Q: What does HSE06 on r2SCAN geometries give for a Zn atom (neighbours O at 1.85 and 1.96 Å; H at 1.55 Å; nearest metal In at 3.24 Å; 1.55 Å from the defect) at interstitial H (charge -1; as H on metal; nearest metals Zn at 1.6 Å, In at 2.5 Å, Zn at 2.7 Å, Zn at 3.0 Å and In at 3.1 Å) in amorphous InGaZnO4 with a low mass density of 4.75 g cm⁻³ (remark: such values missed their lab check; a learned potential made the glass; usually not the lowest form at this charge; includes a lasting rearrangement of the glass)?
A: The ⁶⁷Zn NQCC (C_Q) is 54.4 MHz and the η (EFG) is 0.68.

Task: estimate the LDA result for wurtzite GaN co-doped with Ca (25% of cation sites) and Zr (25% of cation sites) (stress-free, one quasi-random Ga24Ca12Zr12N48 cell) (remark: not checked against measurements).
Answer: a-axis lattice constant 3.437 Å and lattice constant c 5.197 Å

Q: What does HSE06 give for an interstitial Hf atom (Hf_i) in silicon-I (charge 0, spin 1, about C3v symmetry, nucleus: Si with 4 Si at 2.31 to 2.46 Å and 1 Hf at 2.52 Å, 2.52 Å from the atom with the most spin, mean of 3 alike) (remark: the ground state is unsure; sensitive to the k-mesh; the isotropic part lacks core polarization)?
A: The eigenvalue of A(²⁹Si) closest to zero is -9.97 MHz, the ²⁹Si A-tensor principal component of second-largest magnitude is -10.9 MHz and the largest-magnitude principal component of A(²⁹Si) is -14.0 MHz.

Task: estimate the PBEsol ΔSCF on r2SCAN+rVV10 geometries result for a Si atom (in ClSi; bonded to Cl, and to 3 Ru of the surface) of reacted Si2Cl6 (split into ClSi (on Ru), 3 × Cl (on Ru) and Cl2Si (on Ru)) on adsorbate-free Ru(0001) (coverage 0.99 per nm²) (remark: its lab check passed, but had no case like this; other products may be lower).
Answer: Si 2p3/2 BE (vs. E_F, one-point calibration to experiment) 99.97 eV

Task: estimate the PBEsol result for a single platinum adatom on Pt(111) under a 3% biaxial compressive strain (remark: not checked against measurements).
Answer: ΔE_hop, easy direction 0.266 eV

Q: What does PBE0-D3(BJ) give for gaseous CF2?
A: The total dipole moment is 0.65 D, the E_HOMO is -8.83 eV, the computed ΔE_HOMO-LUMO is 6.51 eV, the E_ZPVE is 18.4 kJ mol⁻¹, the absolute entropy at 298 K (standard state) is 241 J/(mol K) and the harmonic wavenumber of the strongest infrared band is 1149 cm-1.

Task: estimate the r2SCAN ΔSCF on r2SCAN+rVV10 geometries result for an O atom (bonded to O and Al of the surface; accepting an H bond from O) of adsorbed atomic O on non-crystalline Al2O3 carrying 7.2 OH per nm² of surface (coverage 0.90 per nm²) (remark: one small patch, and a learned potential made the glass; the surface is metastable, as it has a lower form; at best metastable, as a reacted form is lower; a bond of the surface opens).
Answer: initial-state component of the O 1s binding energy shift with respect to the substrate line 1.74 eV

Task: estimate the optB88-vdW//r2SCAN+rVV10 result for the reaction HfCl4 → HfCl3* + Cl* at a full inhibitor layer of benzotriazole (bound by benzotriazole → C6H5N3*; 2.0 per nm²), less one molecule per cell, on clean tungsten (110) surface (1.48 nm² cell) (remark: not checked against measurements).
Answer: ΔE_TS (vs. separated reactants) -2.45 eV, E_a from the adsorbed state 0.45 eV, ΔE_TS = E_TS(with inhibitor) − E_TS(without inhibitor), best site on each surface 0.00 eV and ΔE_r for forming the adsorbed products from the non-interacting reactants -2.45 eV